Simulation summary

Q: What does r2SCAN, at 300 K with vibrations give for La3B2N4 in Immm?
A: The V(300 K) from r2SCAN with phonon contributions is 14.40 Å³ per atom.

Task: estimate the r2SCAN+rVV10, at 300 K with vibrations result for SiSeS in P2₁/c.
Answer: V(300 K) from r2SCAN with phonon contributions 25.07 Å³ per atom